Q: What does TASK give for an O vacancy near the interface of amorphous HfO2 on amorphous SiO2 (5.5 Å into the amorphous HfO2 from interface 1) (remark: one site in one model; a lower structure may be missing; the same calculation in HSE06 missed its lab check)?
A: The defect level (+2/+1) above EV of a-HfO2 is 3.23 eV.